First-principles data

YCo$_{6}$P$_{4}$ (P-6m2, hexagonal) by r²SCAN -> C11 369 GPa, C12 119 GPa, C13 119 GPa, C33 347 GPa, C44 86.5 GPa
Sr$_{2}$GaBiAs (P2$_{1}$/m, monoclinic) by r2SCAN+rVV10 -> real part of the dielectric function at 633 nm 5.9, Im(ε) at 633 nm 6.5
RhAu$_{2}$Ga$_{8}$ (C2/m, monoclinic) by r²SCAN -> mean atomic volume 18 Å^3/atom
Ba$_{2}$Pt$_{4}$Ga$_{3}$Sb (P-4m2, tetragonal) by r²SCAN -> real part of the dielectric function at 633 nm -9.7, Im(ε) at 633 nm 17
Rh2CuB (Cmcm) by r²SCAN -> ε$_{2}$^inter(3 eV) 15, ε$_{2}$^inter(5 eV) 6.7
TmNiAl (P-62m) by r²SCAN -> N(E$_{F}$) 0.70 per eV per atom
ZrPt (Pnma, orthorhombic) by r²SCAN -> avg. Bader vol. (Zr) 13.5 Å^3, avg. Bader vol. (Pt) 24.7 Å^3
V12Si3As (Pmmm) by r²SCAN -> vanadium 3d occupation number per atom 4.0, vanadium 3d band centre (filled states only, Fermi level at zero) -1.53 eV, silicon 3p occupation number per atom 3.2, silicon 3p band centre (filled states only, Fermi level at zero) -3.50 eV, arsenic 4s occupation number per atom 1.5, arsenic 4s band centre (filled states only, Fermi level at zero) -12.54 eV
C$_{16}$H$_{13}$Br$_{2}$ClN$_{2}$O$_{3}$ (P2$_{1}$, monoclinic) by r2SCAN+rVV10 -> energy spacing of the two uppermost valence bands 0.00 eV
Fe$_{3}$GaC (R-3m, rhombohedral) by r²SCAN -> mean atomic volume 11 Å^3/atom
ordered TlMg$_{0.5}$Cd$_{0.5}$Br$_{3}$ (R-3, rhombohedral) by r2SCAN+rVV10 -> main component V$_{zz}$ of the EFG tensor at Cd 1.33 ×10²¹ V/m², asymmetry parameter η of the Cd EFG tensor 0.00, main component V$_{zz}$ of the EFG tensor at Br 19.1 ×10²¹ V/m², asymmetry parameter η of the Br EFG tensor 0.14, magnitude of the Br quadrupole coupling constant 142 MHz, highest nuclear quadrupole resonance frequency of bromine 71.4 MHz
CuSbS$_{3}$ (R-3, rhombohedral) by r2SCAN+rVV10 -> copper 3d occupation number per atom 9.7, centroid of the occupied Cu 3d PDOS (E$_{VBM}$ = 0) -1.96 eV, antimony 5s occupation number per atom 1.5, centroid of the occupied Sb 5s PDOS (E$_{VBM}$ = 0) -10.41 eV, antimony 5p occupation number per atom 2.5, sulfur 3p occupation number per atom 4.6
MnCr2Se4 (Fd-3m) by r²SCAN -> asymmetry parameter η of the Se EFG tensor 0.00
CsHP$_{2}$O$_{6}$ (P-1, triclinic) by r²SCAN -> avg. Bader vol. (Cs) 37.6 Å^3, avg. Bader vol. (H) 1.2 Å^3, avg. Bader vol. (P) 3.0 Å^3, avg. Bader vol. (O) 18.0 Å^3
C$_{12}$H$_{6}$N$_{4}$O$_{2}$S$_{2}$ (P2$_{1}$/c, monoclinic) by r2SCAN+rVV10 -> nearest-neighbour bond length d(C–H) 1.08 Å, nearest-neighbour bond length d(C–N) 1.30 Å, nearest-neighbour bond length d(C–O) 1.35 Å, shortest C–C distance 1.37 Å, nearest-neighbour bond length d(C–S) 1.70 Å
NiIrGe$_{2}$ (Pmn2$_{1}$, orthorhombic) by r²SCAN -> plasma energy 3.65 eV, v$_{F}$,rms 6.81 ×10⁵ m/s, interconnect figure of merit ρλ 25.6 ×10⁻¹⁶ Ω m², smallest principal plasma frequency 2.46 eV, plasma frequency along the direction where it is highest 5.03 eV, ρλ product along the best axis 13.8 ×10⁻¹⁶ Ω m²
orthorhombic CrVO$_{4}$ by r2SCAN+U -> net magnetization 0.0 μB/atom
CoMn2Te4 (Fd-3m) by r²SCAN -> main component V$_{zz}$ of the EFG tensor at Co 0.00 ×10²¹ V/m², main component V$_{zz}$ of the EFG tensor at Mn 0.47 ×10²¹ V/m², asymmetry parameter η of the Mn EFG tensor 0.00, magnitude of the Mn quadrupole coupling constant 3.78 MHz, highest nuclear quadrupole resonance frequency of manganese 1.13 MHz, main component V$_{zz}$ of the EFG tensor at Te -4.25 ×10²¹ V/m²
EuIr$_{2}$Ge$_{2}$ (I4/mmm, tetragonal) by r²SCAN -> net magnetization 1.4 μB/atom
Ba$_{2}$ZnBiP (P2$_{1}$/m, monoclinic) by r2SCAN+rVV10 -> conduction-band effective mass along b 0.43 m₀, effective electron mass at 20° to the a* axis 0.53 m₀, electron effective mass along a direction 20° from [001] 1.0 m₀
LiAuGa$_{2}$S$_{4}$ (I-4, tetragonal) by r2SCAN shifted to the HSE06 gap -> long-wavelength refractive index 2.43, high-frequency relative permittivity 5.92, 589 nm refractive index 2.60, birefringence Δn at long wavelengths 0.047, birefringence at 589 nm 0.057, lowest photon energy with direct absorption coefficient α$_{dir}$ ≥ 1 μm⁻¹ 2.60 eV
PbCrPuO$_{6}$ (P-31c, trigonal) by r²SCAN -> nearest-neighbour bond length d(Cr–O) 1.96 Å, nearest-neighbour bond length d(Pu–O) 2.02 Å, nearest-neighbour bond length d(Pb–O) 2.52 Å
Ba$_{3}$Lu$_{2}$MoO$_{9}$ (P-3m1, trigonal) by r2SCAN shifted to the HSE06 gap -> long-wavelength refractive index 2.13, high-frequency relative permittivity 4.55, 589 nm refractive index 2.21, birefringence Δn at long wavelengths 0.006, birefringence at 589 nm 0.012, Abbe value 17
NiMn$_{4}$O$_{8}$ (C2/m, monoclinic) by HSE -> size of the largest magnetic moment inside any manganese atomic sphere 3.32 μB, size of the largest magnetic moment inside any nickel atomic sphere 1.68 μB
YMg$_{5}$Ag$_{6}$ (P2/m, monoclinic) by r²SCAN -> spectral width of the hyperbolic regime 0.00 eV, ⟨ε$_{2}$^inter⟩ (800–2500 nm) 53
LaTaVGe$_{2}$ (I-4m2, tetragonal) by r²SCAN -> magnitude of the Ta quadrupole coupling constant 267 MHz, highest nuclear quadrupole resonance frequency of tantalum 57.0 MHz, main component V$_{zz}$ of the EFG tensor at V 2.85 ×10²¹ V/m², asymmetry parameter η of the V EFG tensor 0.08, magnitude of the V quadrupole coupling constant 3.59 MHz, highest nuclear quadrupole resonance frequency of vanadium 0.768 MHz
Sc$_{7}$Sn$_{3}$C$_{2}$ (Cmmm, orthorhombic) by r²SCAN -> compression modulus 90 GPa
Tb3FeGaS7 (P63) by r²SCAN -> formation enthalpy -1.8 eV atom⁻¹
Ag3ZrF8 (Pm-3m) by r²SCAN -> ε$_{2}$^inter(0.5 eV) 2.5, ε$_{2}$^inter(0.75 eV) 0.58, ε$_{2}$^inter(1 eV) 0.03, ε$_{2}$^inter(1.25 eV) 0.13, ε$_{2}$^inter(1.5 eV) 0.05, ε$_{2}$^inter(2 eV) 0.00
LaCePr2N4 (P2/m) by r²SCAN -> formation enthalpy -1.6 eV atom⁻¹
TiBe$_{3}$ (R-3m, rhombohedral) by r²SCAN -> ε$_{2}$^inter(3 eV) 14, ε$_{2}$^inter(5 eV) 7.3
La$_{3}$IrGa$_{3}$Si$_{2}$ (P-62m, hexagonal) by r²SCAN -> ε$_{2}$^inter(3 eV) 20, ε$_{2}$^inter(5 eV) 7.7